DFT results

LiRuO3 (Pnma) / r2SCAN / E_form: -1.40 eV per atom
Fe3W2Si (P63/mmc) / PBEsol / c13: 177.3 GPa / c33: 407.3 GPa / c44: 127.7 GPa / maximum local spin moment: 1.339 μ_B / Poisson's ratio νH in the Hill approximation: 0.291 / polycrystalline longitudinal sound velocity: 5.993 km s⁻¹
MgTiO3 (P-1), (001) surface, 10.1 Å film / PBEsol+U / electron affinity χ: 3.04 eV
Cu2Ti3Hf (P4mm), (110) facet, 8.4 Å film / HISS / vacuum work function: 4.13 eV